Calculated properties

SiCl4(ads) → SiCl3(ads) + Cl(ads) on Si-terminated NiSi2(111), CH3-precovered at 3.5 nm⁻², slab cell with a surface area of 1.15 nm²; harmonic transition-state theory on RPBE//rev-vdW-DF2 (remark: the saddle is mainly another motion than the bond's breaking; the reactant is unbound in this method, so this means little); log10 of the forward rate coefficient in s⁻¹ at 200 °C: -3.4; log10 of the forward rate coefficient in s⁻¹ at 300 °C: -0.7; log10 of the forward rate coefficient in s⁻¹ at 400 °C: 1.2
thermal ALD of CuAl on Al/Cu-terminated η2-CuAl(001) (axes b < c < a) from Cu(P(CH3)3)Cp, then Al(C2H5)3, doses: 10 Pa for 2 s then 100 Pa for 10 s, with 5 s purges; a mean-field microkinetic model on rev-vdW-DF2 (worse than guessing on published processes) (remark: this model missed its lab check; the precursor already loosens a ligand as it lands; the model has no sink for the precursor's carbon, so any that stays limits growth; unlimited, CVD-like growth from an endless supply of gas, off the film's composition, with solid C favoured; the amount may depend on the film's assumed reach; the co-reactant alone keeps depositing its own metal); net Al atom uptake per ALD cycle at 400 °C: 19000 atoms/nm²; net Cu atom uptake per ALD cycle at 400 °C: 31 atoms/nm²
transition state in the aqueous oxidation of the Si-Si bond of SiH(OH)2-SiH3 (a cluster model of silicon) by H2SO5, 3 further explicit waters, etchant at 1 mol/L, its parts already together, one-step oxidation; at this point: 2 Si-O bonds form, Si-Si breaks, O-O breaks and 3 H transfers; ωB97M-V/SMD//B3LYP-D4; Wiberg bond index (WBI) for the Si-Si bond to the departing group: 0.90; intrinsic atomic orbital (IAO) charge on the Si center: 1.22 e; IAO charge q(Si) of the leaving atom: 0.31 e; Wiberg bond index of the forming Si–O bond: 0.28
bixbyite In2O3, Ag_In defect, In site surrounded by 6 O atoms averaging 2.19 Å away, m_tot(q = 0) = 0 μB, m_tot(q = -1) = 1 μB; HSE06; E(0/-) - E_VBM: 1.91 eV; E_CBM - E(0/-): 0.69 eV